DFT results

Compound  Symmetry  Functional  Energy per atom referenced to the NiAs-type structure [meV/atom]
cubic CdSe  F-43m  RPA@r²SCAN  -115.9